Computed values

- amorphous InGaZnO₄, O atom (bonded to 1 In, 1 Ga and 1 Zn; 3.70 Å from the defect) at an O vacancy holding one H (charge +1; as H on metal; the missing O was bonded to 2 In and 1 Zn; nearest metals In at 2.1 Å, In at 2.1 Å, Zn at 2.3 Å, Ga at 2.9 Å and Zn at 3.1 Å): HSE06 on r2SCAN geometries (remark: such values missed their lab check; a learned potential made the glass; the structure isn't a minimum in HSE06) nuclear quadrupole coupling constant C_Q of ¹⁷O 4.44 MHz